Q: What does DFT (r2SCAN) give for defect chalcopyrite zinc gallium sulfide (remark: without LO-TO splitting)?
A: The top optical phonon is 366 cm⁻¹.